Relaxed structures from a DFT study of the etch step COF2(g) → COF (on 1 O and 1 Zr) + F (on 2 Zr), with the surface's Zr-O and Zr-O formed, and Zr-O parted (COF2 breaking its C-F bond) on bare monoclinic ZrO2(001)

They can include metastable forms and reference structures, such as a clean host or a free molecule. Learned potentials proposed many of the starting structures, and made any amorphous part.

A slab (CF2O65Zr32), relaxed in r2SCAN+rVV10 with the first 24 atoms held:
100
Lattice="10.2553 0 0 0 10.4642 0 0 0 25" pbc="T T F"
O 4.068 3.734 6
O 9.196 3.734 6
O 4.068 8.966 6
O 9.196 8.966 6
O 1.314 1.067 6.239
O 6.441 1.067 6.239
O 1.314 6.299 6.239
O 6.441 6.299 6.239
Zr 2.827 5.001 6.896
Zr 7.954 5.001 6.896
Zr 2.827 10.233 6.896
Zr 7.954 10.233 6.896
Zr 0.121 2.426 7.085
Zr 5.249 2.426 7.085
Zr 0.121 7.658 7.085
Zr 5.249 7.658 7.085
O 1.55 3.726 7.686
O 6.678 3.726 7.686
O 1.55 8.959 7.686
O 6.678 8.959 7.686
O 3.697 1.302 7.989
O 8.825 1.302 7.989
O 3.697 6.534 7.989
O 8.825 6.534 7.989
O 3.952 3.991 8.615
O 9.078 3.989 8.613
O 3.955 9.222 8.612
O 9.078 9.22 8.617
O 0.933 1.582 8.964
O 6.058 1.584 8.97
O 0.934 6.812 8.965
O 6.058 6.817 8.968
Zr 2.488 2.841 9.505
Zr 7.612 2.845 9.508
Zr 2.492 8.072 9.502
Zr 7.611 8.077 9.512
Zr 4.814 0.236 9.814
Zr 9.94 0.238 9.806
Zr 4.809 5.472 9.81
Zr 9.936 5.471 9.805
O 1.224 4.18 10.341
O 6.354 4.188 10.343
O 1.234 9.419 10.33
O 6.363 9.424 10.348
O 3.274 1.334 10.735
O 8.401 1.335 10.734
O 3.274 6.567 10.732
O 8.403 6.569 10.734
O 3.621 9.137 11.245
O 3.605 3.903 11.253
O 8.733 3.904 11.252
O 8.743 9.14 11.266
O 0.529 1.046 11.632
O 5.657 1.053 11.649
O 0.528 6.279 11.631
O 5.662 6.292 11.638
Zr 2.068 4.995 12.17
Zr 7.198 5.001 12.177
Zr 2.075 10.225 12.164
Zr 7.215 10.247 12.19
Zr 4.386 2.39 12.48
Zr 9.517 2.385 12.467
Zr 4.407 7.633 12.479
Zr 9.531 7.623 12.474
O 0.822 3.645 13.016
O 5.933 3.668 13.015
O 0.855 8.851 12.988
O 5.973 8.89 13.02
O 2.922 1.234 13.375
O 8.052 1.272 13.378
O 2.946 6.465 13.363
O 8.053 6.495 13.374
O 3.179 3.912 14.004
O 8.306 3.945 13.993
O 3.216 9.143 13.976
O 8.334 9.204 14.045
O 0.207 1.491 14.265
O 5.312 1.512 14.297
O 0.216 6.706 14.272
O 5.346 6.749 14.297
Zr 1.611 2.811 14.89
Zr 6.756 2.802 14.89
Zr 1.665 7.992 14.867
Zr 6.777 8.056 14.899
Zr 4.059 0.213 15.078
Zr 4.081 5.449 15.074
Zr 9.174 5.472 15.083
Zr 9.223 0.262 15.168
O 0.437 4.17 15.734
O 0.476 9.317 15.708
O 5.55 9.396 15.75
O 5.57 4.162 15.756
O 2.787 1.455 16.009
O 7.862 1.482 15.978
O 2.836 6.694 15.984
O 7.947 6.746 15.989
O 0.167 1.281 17.09
C 1.105 1.091 17.8
F 1.593 10.401 18.13
F 1.68 2.026 18.498

A slab (CF2O65Zr32), relaxed in r2SCAN+rVV10 with the first 24 atoms held:
100
Lattice="10.2553 0 0 0 10.4642 0 0 0 25" pbc="T T F"
O 4.068 3.734 6
O 9.196 3.734 6
O 4.068 8.966 6
O 9.196 8.966 6
O 1.314 1.067 6.239
O 6.441 1.067 6.239
O 1.314 6.299 6.239
O 6.441 6.299 6.239
Zr 2.827 5.001 6.896
Zr 7.954 5.001 6.896
Zr 2.827 10.233 6.896
Zr 7.954 10.233 6.896
Zr 0.121 2.426 7.085
Zr 5.249 2.426 7.085
Zr 0.121 7.658 7.085
Zr 5.249 7.658 7.085
O 1.55 3.726 7.686
O 6.678 3.726 7.686
O 1.55 8.959 7.686
O 6.678 8.959 7.686
O 3.697 1.302 7.989
O 8.825 1.302 7.989
O 3.697 6.534 7.989
O 8.825 6.534 7.989
O 3.952 3.991 8.614
O 9.082 3.99 8.609
O 3.952 9.222 8.613
O 9.08 9.223 8.613
O 0.93 1.584 8.969
O 6.058 1.584 8.97
O 0.93 6.816 8.97
O 6.056 6.818 8.971
Zr 2.489 2.841 9.505
Zr 7.619 2.841 9.502
Zr 2.489 8.073 9.506
Zr 7.617 8.074 9.505
Zr 4.81 0.236 9.81
Zr 9.938 0.237 9.81
Zr 4.81 5.47 9.811
Zr 9.937 5.468 9.81
O 1.232 4.187 10.339
O 6.363 4.192 10.331
O 1.23 9.418 10.338
O 6.36 9.419 10.339
O 3.272 1.332 10.733
O 8.4 1.332 10.732
O 3.268 6.561 10.736
O 8.399 6.564 10.734
O 3.615 3.9 11.25
O 8.747 3.902 11.239
O 3.612 9.129 11.249
O 8.741 9.133 11.25
O 0.527 1.049 11.644
O 5.652 1.044 11.646
O 0.524 6.279 11.648
O 5.649 6.276 11.65
Zr 2.083 5.004 12.168
Zr 7.206 4.995 12.165
Zr 2.076 10.228 12.171
Zr 7.205 10.231 12.171
Zr 4.395 2.391 12.478
Zr 9.528 2.399 12.474
Zr 4.392 7.623 12.485
Zr 9.522 7.627 12.48
O 0.842 3.649 13.011
O 5.967 3.634 12.991
O 0.824 8.884 13.011
O 5.952 8.886 13.011
O 2.931 1.241 13.373
O 8.062 1.252 13.366
O 2.924 6.476 13.378
O 8.047 6.483 13.371
O 3.198 3.937 14
O 8.328 3.937 13.964
O 3.19 9.162 13.984
O 8.314 9.171 13.991
O 0.211 1.524 14.301
O 5.326 1.517 14.305
O 0.19 6.751 14.307
O 5.318 6.753 14.311
Zr 1.617 2.846 14.9
Zr 6.789 2.8 14.874
Zr 1.64 8.037 14.895
Zr 6.749 8.057 14.897
Zr 4.049 0.235 15.079
Zr 9.199 0.232 15.083
Zr 4.062 5.458 15.111
Zr 9.15 5.486 15.082
O 0.393 4.178 15.725
O 5.648 4.197 15.706
O 0.457 9.406 15.74
O 5.553 9.417 15.742
O 2.812 1.51 15.995
O 7.956 1.493 15.979
O 2.827 6.756 15.983
O 7.923 6.765 15.988
F 3.052 4.005 17.092
F 4.47 2.647 17.972
C 3.215 2.983 17.995
O 2.369 2.626 18.711
